Simulation summary

Formula  Symmetry  Case  Theory  Remark  Result
Hf2CS  R-3m, rhombohedral  using the Hf2CSe cell parameters  HSE06  -  density of states within about 0.2 eV of the Fermi energy 0.267 states/eV per atom; Fermi-surface average of v_F 4.029 10⁵ m/s
Cu2GeSTe2  Imm2  -  PBEsol  -  density of states within about 0.2 eV of the Fermi energy 0.262 states/eV per atom; arithmetic mean of the Voigt and Reuss shear moduli 23.62 GPa; polycrystalline Young's modulus (Hill) 63.10 GPa; isotropic Poisson ratio (VRH) 0.336; longitudinal sound speed in the polycrystalline material 4.056 km s⁻¹; aggregate shear-wave velocity V_S 2.016 km s⁻¹
Li2Cu  P4/mmm  -  r2SCAN+SOC  -  density of states within about 0.2 eV of the Fermi energy 0.332 states/eV per atom
HgSnSe  Cmme  -1% biaxial strain in the (001) plane  rVV10  -  density of states within about 0.2 eV of the Fermi energy 0.120 states/eV per atom; elastic strain energy 1.790 meV per atom; mean biaxial stress (tension positive) -1.067 GPa
NbAuB  P-62m, hexagonal  using the NbNiB cell parameters  LDA  -  density of states within about 0.2 eV of the Fermi energy 0.480 states/eV per atom
Zr2MoS6  C2/m, monoclinic  -  LDA+SOC  -  density of states within about 0.2 eV of the Fermi energy 0.700 states/eV per atom; maximum site-projected spin moment 0.633 Bohr magnetons; magnitude of the largest atomic orbital magnetic moment 0.042 Bohr magnetons
LuIr  P63/mmc, hexagonal  -  r2SCAN  -  density of states within about 0.2 eV of the Fermi energy 0.927 states/eV per atom; Fermi-surface average of v_F 3.556 10⁵ m/s
α-Sn  Fd-3m, cubic  +0.5% (110) biaxial strain  mBEEF  -  density of states within about 0.2 eV of the Fermi energy 0.048 states/eV per atom; elastic strain energy 0.379 meV per atom; mean biaxial stress (tension positive) 0.367 GPa
MgLa2  C2/c, monoclinic  -  PBEsol  -  density of states within about 0.2 eV of the Fermi energy 1.203 states/eV per atom; Drude ħω_p (rms average over x, y and z) 3.240 eV; ρ_0λ averaged over transport directions 17.24 10⁻¹⁶ Ω m²
CoCuAu8  Cmmm, orthorhombic  -  HSE06  not the ground state; doubtful  density of states within about 0.2 eV of the Fermi energy 0.238 states/eV per atom
Ti3STe5  P3m1  -  vdW-DF  -  density of states within about 0.2 eV of the Fermi energy 0.482 states/eV per atom
Sn5S2Se2Te  R3m, rhombohedral  using the Ge5S2Se2Te cell parameters  LDA  -  density of states within about 0.2 eV of the Fermi energy 0.110 states/eV per atom
RuCo2Al3  P4/mmm, tetragonal  -  LDA  -  density of states within about 0.2 eV of the Fermi energy 0.435 states/eV per atom
MoPd2Au2  P-3m1, trigonal  -  rev-vdW-DF2  -  density of states within about 0.2 eV of the Fermi energy 0.804 states/eV per atom
BaIr2O6  P-31m, trigonal  -  rSCAN  -  density of states within about 0.2 eV of the Fermi energy 0.506 states/eV per atom
Nb5Ge  Cmmm, orthorhombic  -  LDA (VWN)  -  density of states within about 0.2 eV of the Fermi energy 0.860 states/eV per atom
V8Pd  I4/mmm, tetragonal  at p = 1.5 GPa  HISS  -  density of states within about 0.2 eV of the Fermi energy 0.687 states/eV per atom
Hf2CrMn3  R-3m, rhombohedral  uniaxially strained by +0.75% along [1-100]  PBEsol  -  density of states within about 0.2 eV of the Fermi energy 0.955 states/eV per atom; near-E_F spin polarization 34.07 %; maximum site-projected spin moment 0.973 Bohr magnetons; elastic strain energy 0.430 meV per atom; stress along the uniaxial loading direction (positive for tension) 1.386 GPa
HfNb2VN4  P3m1, trigonal  -  MS0  -  density of states within about 0.2 eV of the Fermi energy 0.223 states/eV per atom
CaZr2Ir2  I4/mmm, tetragonal  -1.5% (001) biaxial strain  rev-vdW-DF2  -  density of states within about 0.2 eV of the Fermi energy 0.675 states/eV per atom; elastic strain energy 4.798 meV per atom; mean biaxial stress (tension positive) -2.461 GPa
BaSbAs  Amm2, orthorhombic  -  HSEsol  doubtful  density of states within about 0.2 eV of the Fermi energy 0.237 states/eV per atom
CdY2Ag  P4/mmm, tetragonal  -2.4% (001) biaxial strain  optB86b-vdW  -  density of states within about 0.2 eV of the Fermi energy 0.968 states/eV per atom; Fermi-surface average of v_F 3.003 10⁵ m/s; elastic strain energy 4.347 meV per atom; mean biaxial stress (tension positive) -0.929 GPa
MoP  P-6m2  -  optB88-vdW  -  density of states within about 0.2 eV of the Fermi energy 0.414 states/eV per atom; Fermi-surface average of v_F 5.897 10⁵ m/s
WMoSn  I4/mmm, tetragonal  -1% (001) biaxial strain  r2SCAN  -  density of states within about 0.2 eV of the Fermi energy 0.283 states/eV per atom; elastic strain energy 4.163 meV per atom; mean biaxial stress (tension positive) -3.487 GPa
Ti4CuAl3  P4/mmm  -  r2SCAN  -  density of states within about 0.2 eV of the Fermi energy 0.737 states/eV per atom
Ta4SnC2P  P-6m2, hexagonal  -  HSEsol  -  density of states within about 0.2 eV of the Fermi energy 0.315 states/eV per atom
RhCuAl4  R-3m, rhombohedral  -  HSE06  -  density of states within about 0.2 eV of the Fermi energy 0.316 states/eV per atom
Nb2GaC  R-3m  -  r2SCAN+rVV10  -  density of states within about 0.2 eV of the Fermi energy 0.429 states/eV per atom; Fermi-surface average of v_F 5.091 10⁵ m/s
HfSc3Ir2  Fmm2, orthorhombic  -  HSEsol  -  density of states within about 0.2 eV of the Fermi energy 0.822 states/eV per atom
VPt  P4/mmm, tetragonal  -  PBEsol  -  density of states within about 0.2 eV of the Fermi energy 0.697 states/eV per atom; Fermi-surface average of v_F 4.513 10⁵ m/s
LaAuZn3  I4mm, tetragonal  -  r2SCAN+SOC  -  density of states within about 0.2 eV of the Fermi energy 0.654 states/eV per atom
rutile MoO2  P42/mnm  -  PBEsol  -  density of states within about 0.2 eV of the Fermi energy 0.546 states/eV per atom; near-E_F spin polarization 36.36 %; maximum site-projected spin moment 1.198 Bohr magnetons